DFT results

* Ca4SnGeTe6 (C2/m): HSE mean distance from Sn to its 6 nearest neighbours 3.194 Å, mean distance from Ge to its 6 nearest neighbours 3.075 Å
* monoclinic GeSnO4 (P21/c): r²SCAN mean distance from Sn to its 6 nearest neighbours 2.051 Å
* SnGe2SSe5 (Cm): r2SCAN+D3(BJ) mean distance from Sn to its 6 nearest neighbours 2.664 Å, mean distance from Ge to its 6 nearest neighbours 2.543 Å
* monoclinic Ni2Cu4SnSb7 (Pm): GGA-PBEsol mean distance from Sn to its 6 nearest neighbours 2.854 Å, mean distance from Sb to its 6 nearest neighbours 2.779 Å
* monoclinic Sc2SnGeSb2Te8 (Pm): r2SCAN+rVV10 mean distance from Sn to its 6 nearest neighbours 3.108 Å, mean distance from Ge to its 6 nearest neighbours 3.037 Å
* Ni4Cu2Ag2InSn3 (Imm2): r²SCAN mean distance from Sn to its 6 nearest neighbours 2.622 Å
* orthorhombic Zr4Ti3SnO16 (Pmm2): HSE mean distance from Sn to its 6 nearest neighbours 2.067 Å